r2SCAN+rVV10 with HSE06 band edges predicts that Ta3N5(001) (Cmcm) covered by ZnF2(100) (P42/mnm) has a hole barrier from the film into the substrate of -3.53 eV and an electron barrier from the substrate into the film of 0.389 eV.